{"compound": "ScRhNiLi", "space_group": "F-43m", "method": "PBEsol", "formation energy from the elements [eV/atom]": -0.39}
{"compound": "BaSrNi2Ru2Ge4", "space_group": "C222", "method": "MACE-MPA-0 (machine-learned potential)", "formation energy from the elements [eV/atom]": -0.47}
{"compound": "BaAs2", "space_group": "P21/m", "method": "PBEsol", "formation energy from the elements [eV/atom]": -0.80}
{"compound": "SrCaAu2P2", "space_group": "P-3m1", "method": "PET-MAD-S 1.6 (machine-learned potential)", "formation energy from the elements [eV/atom]": -1.03}
{"compound": "Si7C", "space_group": "Pm", "method": "SCAN", "remark": "doubtful: it includes the strain energy of another functional's geometry", "formation energy from the elements [eV/atom]": 0.17}
{"compound": "cubic ZrP", "method": "r2SCAN", "formation energy from the elements [eV/atom]": -1.52}
{"compound": "MgScIrRh", "space_group": "F-43m", "method": "r2SCAN", "formation energy from the elements [eV/atom]": -0.83}
{"compound": "Cu2SnGeO6", "space_group": "Pmm2", "method": "HSE06+D3(BJ)", "remark": "not the ground state", "formation energy from the elements [eV/atom]": -1.18}
{"compound": "CdGaBiTe2Se2", "space_group": "C2", "method": "PBEsol", "formation energy from the elements [eV/atom]": -0.22}
{"compound": "HfAl2", "space_group": "Cmmm", "method": "optB86b-vdW", "remark": "doubtful: it includes the strain energy of another functional's geometry", "formation energy from the elements [eV/atom]": -0.43}
{"compound": "LaGaTe2", "space_group": "Pmc21", "method": "LDA", "formation energy from the elements [eV/atom]": -1.12}
{"compound": "Sr2HgP2", "space_group": "I4/mmm", "method": "HSE06", "formation energy from the elements [eV/atom]": -0.91}
{"compound": "Ta2RhNiCu2Al2", "space_group": "P-4m2", "method": "r2SCAN+rVV10", "formation energy from the elements [eV/atom]": -0.37}
{"compound": "Sn2GeSi7", "space_group": "Imm2", "method": "PET-OMat-S (machine-learned potential)", "formation energy from the elements [eV/atom]": 0.10}
{"compound": "Ta2ZrTiN4", "space_group": "Cmmm", "method": "PBEsol", "formation energy from the elements [eV/atom]": -1.53}
{"compound": "BeOsSn", "space_group": "I4mm", "method": "RPA@r2SCAN", "formation energy from the elements [eV/atom]": 0.00}
{"compound": "Hf3NbS8", "space_group": "P-3m1", "method": "LDA", "formation energy from the elements [eV/atom]": -1.55}
{"compound": "L21 Rh2CuSn", "method": "LDA", "formation energy from the elements [eV/atom]": -0.35}
{"compound": "LiAgLuBiTe4", "space_group": "P2/m", "method": "r2SCAN", "formation energy from the elements [eV/atom]": -0.80}
{"compound": "TiRhAu", "space_group": "C2/c", "method": "r2SCAN+SOC", "formation energy from the elements [eV/atom]": -0.60}
{"compound": "Ba2CaPbSe4", "space_group": "P2/m", "method": "HSE06", "remark": "doubtful: it includes the strain energy of another functional's geometry", "formation energy from the elements [eV/atom]": -1.83}
{"compound": "Cd2Hg4Se5S", "space_group": "Cm", "method": "r2SCAN+D4", "formation energy from the elements [eV/atom]": -0.41}
{"compound": "Na6OTe2", "space_group": "P-3m1", "method": "PBEsol", "formation energy from the elements [eV/atom]": -1.00}
{"compound": "TiNbZn2", "space_group": "P4/mmm", "method": "HSE06", "formation energy from the elements [eV/atom]": -0.15}